Calculated properties

| compound | system | theory | remark | result |
|---|---|---|---|---|
| Ga2O3 (amorphous) | O atom (bonded to 3 Ga; 3.63 Å from the defect) at an O vacancy (charge +2; the missing O was bonded to 3 Ga; nearest metals Ga at 2.2 Å, Ga at 2.4 Å, Ga at 2.7 Å, Ga at 3.4 Å and Ga at 3.5 Å) | DFT (r2SCAN) | such values missed their lab check; a learned potential made the glass | quadrupole coupling C_Q of ¹⁷O 5.28 MHz; field-gradient asymmetry η 0.26 |
| amorphous In-Ga-Zn oxide (In:Ga:Zn = 2:2:1) | O atom (bonded to 3 In and 1 Ga; 2.67 Å from the defect) at interstitial H (charge -1; as H on metal; nearest metals In at 1.8 Å, In at 2.1 Å, Ga at 3.3 Å, Zn at 3.4 Å and In at 3.6 Å) | HSE06 on r²SCAN geometries | such values missed their lab check; a learned potential made the glass; usually not the lowest form at this charge; the sign means little, as η is near 1 | quadrupole coupling C_Q of ¹⁷O 2.14 MHz |
| InGaZnO4 (amorphous) | O atom (bonded to 2 In and 1 Zn; 3.52 Å from the defect) at an O vacancy (charge +2; the missing O was bonded to 2 In, 1 Ga and 1 Zn; nearest metals Ga at 2.2 Å, Zn at 2.4 Å, In at 2.4 Å, In at 3.0 Å and Zn at 3.4 Å) | DFT (r2SCAN) | such values missed their lab check; a learned potential made the glass | quadrupole coupling C_Q of ¹⁷O 3.98 MHz; field-gradient asymmetry η 0.41 |
| a-In-Ga-O (cation ratio In:Ga = 2:1) | O atom (bonded to 3 In and 1 Ga at 1.82 to 2.38 Å), sample 2, generated by quenching, no defect introduced | DFT (r2SCAN) | such values missed their lab check; a learned potential made the glass; the sign means little, as η is near 1 | quadrupole coupling C_Q of ¹⁷O 2.89 MHz; field-gradient asymmetry η 0.99 |
| amorphous In-Ga-Zn-O (In:Ga:Zn = 1:1:4) | O atom (bonded to 2 In and 2 Zn; 3.08 Å from the defect) at interstitial H (charge -1; as H on metal; nearest metals Zn at 1.6 Å, Zn at 2.0 Å, Zn at 2.5 Å, Zn at 2.7 Å and Zn at 3.1 Å) | DFT (r2SCAN) | such values missed their lab check; a learned potential made the glass; usually not the lowest form at this charge | quadrupole coupling C_Q of ¹⁷O -3.34 MHz; field-gradient asymmetry η 0.76 |
| amorphous In-Ga-Zn-O (In:Ga:Zn = 1:2:1) | O atom (bonded to 1 In, 2 Ga and 1 Zn; 3.14 Å from the defect) at an O vacancy (charge 0; the missing O was bonded to 1 In, 2 Ga and 1 Zn; nearest metals In at 1.4 Å, Ga at 1.8 Å, Zn at 2.5 Å, Ga at 2.5 Å and Ga at 3.5 Å) | DFT (r2SCAN) | such values missed their lab check; a learned potential made the glass | quadrupole coupling C_Q of ¹⁷O -1.40 MHz; field-gradient asymmetry η 0.35 |
| In2O3 (amorphous) | O atom (bonded to 3 In at 2.04 to 2.24 Å), sample 2, generated by quenching, no defect introduced | LAK on r²SCAN geometries | such values missed their lab check; a learned potential made the glass | quadrupole coupling C_Q of ¹⁷O -3.65 MHz |
| amorphous In-Ga-Zn-O (In:Ga:Zn = 4:2:3) | O atom (bonded to 3 In; 3.10 Å from the defect) at an O vacancy holding two H (charge 0; as two H on metals; the missing O was bonded to 3 In; nearest metals In at 1.9 Å, In at 2.2 Å, In at 2.3 Å, Zn at 2.9 Å and Zn at 3.2 Å) | HSE06 on r²SCAN geometries | such values missed their lab check; a learned potential made the glass; the sign means little, as η is near 1 | quadrupole coupling C_Q of ¹⁷O 3.84 MHz |
| amorphous In-Ga-Zn-O (In:Ga:Zn = 1:3:6) | O atom (bonded to 1 Ga and 2 Zn; 3.82 Å from the defect) at an O vacancy (charge 0; the missing O was bonded to 1 Ga and 2 Zn; nearest metals Ga at 1.5 Å, Zn at 1.6 Å, Zn at 2.6 Å, Ga at 2.9 Å and Zn at 3.7 Å) | HSE06 on r²SCAN geometries | such values missed their lab check; a learned potential made the glass; includes a lasting rearrangement of the glass | quadrupole coupling C_Q of ¹⁷O 4.72 MHz |
| amorphous In-Ga-Zn oxide (In:Ga:Zn = 2:1:1) | O atom (bonded to 3 In and 1 Ga; 3.33 Å from the defect) at interstitial H (charge -1; as a hydroxyl; nearest metals Ga at 2.5 Å, Ga at 2.6 Å, In at 2.8 Å, Ga at 3.1 Å and Ga at 3.1 Å) | DFT (r2SCAN) | such values missed their lab check; a learned potential made the glass; it may ionize in a larger cell; metals trap two of the electrons, and in HSE06 such forms are almost never as stable as charge +1; includes a lasting rearrangement of the glass | quadrupole coupling C_Q of ¹⁷O 1.67 MHz; field-gradient asymmetry η 0.75 |
| amorphous In-Ga-Zn oxide (In:Ga:Zn = 2:1:2) | O atom (bonded to 3 In; 2.73 Å from the defect) at interstitial H (charge +1; as a hydroxyl; nearest metals Ga at 2.3 Å, Ga at 2.3 Å, Zn at 2.7 Å, In at 2.8 Å and Zn at 3.0 Å) | HSE06 on r²SCAN geometries | such values missed their lab check; a learned potential made the glass | quadrupole coupling C_Q of ¹⁷O 6.01 MHz |
| amorphous In-Ga oxide (In:Ga = 1:5) | O atom (bonded to 3 Ga; 1.92 Å from the defect) at an O vacancy (charge +2; the missing O was bonded to 3 Ga; nearest metals Ga at 1.7 Å, Ga at 2.1 Å, Ga at 2.2 Å, Ga at 2.4 Å and Ga at 3.2 Å) | HSE06 on r²SCAN geometries | such values missed their lab check; a learned potential made the glass | quadrupole coupling C_Q of ¹⁷O -2.82 MHz |